- trigonal SrCoO2 (P3_121): DFT (PBEsol) ΔEf -1.7 eV/atom
- Hf2V2N3 (Imm2): r2SCAN meta-GGA ΔEf -1.3 eV/atom